Computed values

| Compound | Symmetry | Functional | Remark | Electron mean free path at 295 K, as ρλ over the phonon-limited resistivity (along a) [nm] | Electron mean free path at 295 K, as ρλ over the phonon-limited resistivity (along c) [nm] | Current-weighted electron mean free path at 295 K (along a) [nm] | Current-weighted electron mean free path at 295 K (along c) [nm] |
|---|---|---|---|---|---|---|---|
| TiAl3-type HfGa3 | - | r2SCAN + Boltzmann transport | this method missed its lab check | 13.1 | 13.2 | 13.8 | 13.8 |
| CaNi2Si | P63/mmc | r2SCAN + Boltzmann transport | this method missed its lab check | 8.84 | 7.49 | 9.31 | 9.57 |